Computed values

| Compound | Symmetry | Case | Method | Result |
|---|---|---|---|---|
| ordered W0.5Mo0.5S2 | R3m | - | r²SCAN+rVV10 | magnetic moment 0.0 μB per atom |
| Ti3SnO8 | P-4m2 | temperature: 300 | r²SCAN+U | lattice thermal conductivity along the c axis at 300 K (BTE, r2SCAN+U) 5.10 W/m·K |